Q: What does transition-state theory on CCSD(T)//PBE0-D3(BJ) give for the gas-phase reaction B(OiPr)3 → B(OH)(OiPr)2 + propene (remark: not checked against measurements)?
A: The log10(k∞/s⁻¹) at 200 °C is -15.7, the log10(k∞/s⁻¹) at 300 °C is -10.5 and the log10(k∞/s⁻¹) at 400 °C is -6.8.

Task: estimate the transition-state theory on r2SCAN-D4//PBE0-D3(BJ) result for the gas-phase reaction SiMe3(NHEt) → SiHMe3 + HN=CHMe (remark: not checked against measurements).
Answer: log10(k∞/s⁻¹) at 200 °C -22.1, log10(k∞/s⁻¹) at 300 °C -16.0 and log10(k∞/s⁻¹) at 400 °C -11.8